- methyl-terminated amorphous SiO2 with residual OH (2.8 Si-CH3 and 1.4 OH per nm²), a model of SiOCH, RuO4 adsorbed on a full inhibitor layer of bis(dimethylamino)dimethylsilane (bound by SiMe2(NMe2)2 + H* → SiC4H12N* + C2H7N; 0.7 per nm²), simulation cell cross-section 1.45 nm²: optB88-vdW//r²SCAN+rVV10 (remark: not checked against measurements; one patch of a glass that a learned potential made; the slab may have a lower form) molecular ΔE_ads (negative for binding) -0.61 eV
- clean (110) surface of tungsten, H2O adsorbed on a full inhibitor layer of acetic acid (bound by AcOH → C2H3O2* + ½ H2; 7.4 per nm²), simulation cell cross-section 1.48 nm²: r²SCAN+rVV10 (remark: this method missed its lab check on layers' densities and losses) molecular ΔE_ads (negative for binding) -0.33 eV
- clean (100)-oriented TiN surface, tetrakis(dimethylamido)hafnium adsorbed on a full inhibitor layer of trimethoxy(propyl)silane (bound by Si(nPr)(OMe)3 → SiC5H13O2* + CH3O*; 1.7 per nm²), less one molecule per cell,, simulation cell cross-section 1.78 nm²: r²SCAN+rVV10 (remark: not checked against measurements; its electronic state is in doubt) molecular ΔE_ads (negative for binding) -1.10 eV
- clean (0001) surface of ruthenium, MoCl5 adsorbed on a full inhibitor layer of ethanol (bound by EtOH → C2H5O* + ½ H2; 5.7 per nm²), simulation cell cross-section 1.57 nm²: rev-vdW-DF2//r²SCAN+rVV10 (remark: not checked against measurements; it binds more strongly between the inhibitors; the adsorbed precursor is ionized, so this holds only at about one per cell) molecular ΔE_ads (negative for binding) -1.43 eV
- amorphous Si3N4 with 4.3×10¹⁴ cm⁻² NH2 and 4.3×10¹⁴ cm⁻² NH, bis(cyclopentadienyl)dimethylhafnium adsorbed on a full inhibitor layer of acetylacetone (enol) (bound by Hacac + NH2* → C5H7O2* + NH3; 3.4 per nm²), less one molecule per cell,, simulation cell cross-section 1.16 nm²: ωB97M-V//r²SCAN+rVV10 (remark: not checked against measurements; one patch of a glass that a learned potential made; the slab has a lower form) molecular ΔE_ads (negative for binding) -0.94 eV
- clean (110) surface of molybdenum, Mo(CO)6 adsorbed on a full inhibitor layer of acetylacetone (enol) (bound by Hacac → C5H7O2* + ½ H2; 3.3 per nm²), simulation cell cross-section 1.54 nm²: rev-vdW-DF2//r²SCAN+rVV10 (remark: not checked against measurements) molecular ΔE_ads (negative for binding) -0.38 eV
- a-HfO2 with an OH site density of 6.7 sites/nm², tetrakis(dimethylamido)hafnium adsorbed on a full inhibitor layer of hexafluoroacetylacetone (enol) (bound by Hhfac + OH* → C5HO2F6* + H2O; 2.5 per nm²), simulation cell cross-section 1.19 nm²: r²SCAN+rVV10 (remark: not checked against measurements; one patch of a glass that a learned potential made) molecular ΔE_ads (negative for binding) -0.68 eV
- amorphous Al2O3 with 7.2 OH per nm², GaCl3 adsorbed, 1.11 nm² cell: rev-vdW-DF2//r²SCAN+rVV10 (remark: not checked against measurements; includes a surface proton's move; one patch of a glass that a learned potential made; the slab has a lower form) molecular ΔE_ads (negative for binding) -1.87 eV